Computed values

Cd4SrY in I-4m2, on the lattice of SrYGa4
functional: r2SCAN
density of states N(E) averaged over approximately EF ± 0.2 eV: 0.784 states/eV per atom

AuCu2In2Sb in R-3m
functional: optPBE-vdW
density of states N(E) averaged over approximately EF ± 0.2 eV: 0.323 states/eV per atom

BaLaPd2Sb2 in P-3m1
functional: WC
density of states N(E) averaged over approximately EF ± 0.2 eV: 0.388 states/eV per atom

B2 RuV, +3% biaxial strain in the (110) plane
functional: MS1
density of states N(E) averaged over approximately EF ± 0.2 eV: 1.579 states/eV per atom
average band velocity magnitude at EF: 3.095 10⁵ m/s
strain energy: 23.13 meV atom⁻¹
half-trace of the in-plane stress tensor (compression negative): 9.571 GPa

AsTiZr in I4/mmm, at 5 GPa
functional: PBEsol
density of states N(E) averaged over approximately EF ± 0.2 eV: 0.529 states/eV per atom

CoIn2Ir3Zr2 in C222, +2% biaxial strain in the (010) plane
functional: HSEsol
density of states N(E) averaged over approximately EF ± 0.2 eV: 0.206 states/eV per atom
strain energy: 11.97 meV atom⁻¹
half-trace of the in-plane stress tensor (compression negative): 5.773 GPa

corundum-type O3V2 in R-3c, -3.6% biaxial strain in the (10-10) plane, other dimensions held
functional: OFR2
density of states N(E) averaged over approximately EF ± 0.2 eV: 0.617 states/eV per atom
spin polarization around the Fermi energy: 32.48 %
largest atomic spin magnetic moment: 1.267 μB
measured: unstrained O3V2 (R-3c): ordered moment 1.2 μB (for V)

TiTaRuAl5 in P4/mmm
functional: optB88-vdW
density of states N(E) averaged over approximately EF ± 0.2 eV: 0.666 states/eV per atom

Ta2Co in I4/mcm, +2% biaxial strain in the (110) plane
functional: HSE06
remark: doubtful: the average over energy may be far from the value at the Fermi level itself, and can even change the other way
density of states N(E) averaged over approximately EF ± 0.2 eV: 0.634 states/eV per atom

NiSnTi in P63/mmc
functional: LDA
density of states N(E) averaged over approximately EF ± 0.2 eV: 0.955 states/eV per atom

As2CaLaPd2 in P-3m1, +2.4% uniaxial strain along [11-20]
functional: r2SCAN+D3(BJ)
density of states N(E) averaged over approximately EF ± 0.2 eV: 0.283 states/eV per atom
stress along the uniaxial loading direction (positive for tension): 2.574 GPa

AsMo in P-6m2, on the lattice of MoP
functional: PBEsol
density of states N(E) averaged over approximately EF ± 0.2 eV: 0.386 states/eV per atom
average band velocity magnitude at EF: 6.199 10⁵ m/s

SrRhGa in P4/nmm, +1.5% biaxial strain in the (001) plane, other dimensions held
functional: r2SCAN
density of states N(E) averaged over approximately EF ± 0.2 eV: 0.217 states/eV per atom
strain energy: 4.884 meV atom⁻¹
half-trace of the in-plane stress tensor (compression negative): 2.151 GPa

NiInBi in P63mc
functional: WC
density of states N(E) averaged over approximately EF ± 0.2 eV: 0.576 states/eV per atom

MoPt2-type Pt2W, +2% biaxial strain in the (001) plane
functional: r2SCAN
density of states N(E) averaged over approximately EF ± 0.2 eV: 0.545 states/eV per atom
average band velocity magnitude at EF: 5.668 10⁵ m/s
strain energy: 22.15 meV atom⁻¹
half-trace of the in-plane stress tensor (compression negative): 11.26 GPa

NSc2Si2Y2 in I4/mmm, on the lattice of Y2Sc2Ge2N
functional: AM05
density of states N(E) averaged over approximately EF ± 0.2 eV: 0.799 states/eV per atom